compound  symmetry  functional  result
Sr3Pt2Sb3  Cmcm  r2SCAN+rVV10  states at the Fermi level per eV per atom of its element (Sr 4d) 0.18; states at the Fermi level per eV per atom of its element (Pt 5d) 0.26; states at the Fermi level per eV per atom of its element (Sb 5s) 0.025; states at the Fermi level per eV per atom of its element (Sb 5p) 0.31
PtAu2Zn2  Cmmm, #65  r2SCAN  states at the Fermi level per eV per atom of its element (Pt 5d) 0.14; states at the Fermi level per eV per atom of its element (Au 5d) 0.051; states at the Fermi level per eV per atom of its element (Zn 3d) 0.006
Cs2PaW3O12  R-3m, #166  r2SCAN  states at the Fermi level per eV per atom of its element (Pa 6d) 0.039; states at the Fermi level per eV per atom of its element (Pa 5f) 0.80; states at the Fermi level per eV per atom of its element (W 5d) 1.47; states at the Fermi level per eV per atom of its element (O 2p) 0.11
SrPdZn3  Cmcm, #63  r2SCAN  states at the Fermi level per eV per atom of its element (Sr 4d) 0.57; states at the Fermi level per eV per atom of its element (Pd 4d) 0.14; states at the Fermi level per eV per atom of its element (Zn 3d) 0.007
Ir4Al  I4/m  r2SCAN  states at the Fermi level per eV per atom of its element (Ir 5d) 0.94; states at the Fermi level per eV per atom of its element (Al 3p) 0.12
BaPd3Sb  Imma  r2SCAN  states at the Fermi level per eV per atom of its element (Ba 5d) 0.22; states at the Fermi level per eV per atom of its element (Pd 4d) 0.24; states at the Fermi level per eV per atom of its element (Sb 5s) 0.030; states at the Fermi level per eV per atom of its element (Sb 5p) 0.44
Ce4Co2Sn5  C2/m  r2SCAN  states at the Fermi level per eV per atom of its element (Ce 5d) 0.48; states at the Fermi level per eV per atom of its element (Ce 4f) 0.32; states at the Fermi level per eV per atom of its element (Co 3d) 0.73; states at the Fermi level per eV per atom of its element (Sn 5s) 0.016; states at the Fermi level per eV per atom of its element (Sn 5p) 0.21
AuNb2Te4  P3m1, #156  r2SCAN+rVV10  states at the Fermi level per eV per atom of its element (Au 5d) 0.084; states at the Fermi level per eV per atom of its element (Nb 4d) 1.29; states at the Fermi level per eV per atom of its element (Te 5s) 0.011; states at the Fermi level per eV per atom of its element (Te 5p) 0.18